Calculated properties

Formula & Case & Functional & Remark & Binding energy to the surface (negative if bound) [eV] \\
\hline
Co$_{2}$(CO)$_{8}$ on hydroxylated α-cristobalite SiO$_{2}$(101) with 4.9 Q3 silanols per nm² & 0.61 intact molecules per nm² & RPBE-D3//r²SCAN+rVV10 & the same calculation in r2SCAN+rVV10 missed its lab check & -0.53 \\